First-principles data

Sr5Ga2Ge (I4/mcm); r2SCAN meta-GGA; electric field gradient (EFG) Vzz at gallium nuclei -6.94 ×10²¹ V/m²; EFG asymmetry (Ga) 0.10; Ga NQCC (absolute value) 28.7 MHz; highest pure quadrupole resonance frequency of gallium 14.4 MHz; electric field gradient (EFG) Vzz at germanium nuclei 1.19 ×10²¹ V/m²; EFG asymmetry (Ge) 0.00
EuIn (P4/mmm); r2SCAN meta-GGA; electric field gradient (EFG) Vzz at europium nuclei 1.27 ×10²¹ V/m²; EFG asymmetry (Eu) 0.00; Eu NQCC (absolute value) 27.6 MHz; highest pure quadrupole resonance frequency of europium 8.29 MHz; electric field gradient (EFG) Vzz at indium nuclei -0.10 ×10²¹ V/m²; EFG asymmetry (In) 0.00
VOCl (Pmmn); r2SCAN+U+rVV10; electric field gradient (EFG) Vzz at vanadium nuclei -5.73 ×10²¹ V/m²; EFG asymmetry (V) 0.77; V NQCC (absolute value) 7.20 MHz; highest pure quadrupole resonance frequency of vanadium 1.44 MHz; electric field gradient (EFG) Vzz at oxygen nuclei 1.98 ×10²¹ V/m²; EFG asymmetry (O) 0.16
WFeNi2 (I-4m2); r2SCAN meta-GGA; electric field gradient (EFG) Vzz at tungsten nuclei -1.06 ×10²¹ V/m²; EFG asymmetry (W) 0.00; electric field gradient (EFG) Vzz at iron nuclei -2.81 ×10²¹ V/m²; EFG asymmetry (Fe) 0.00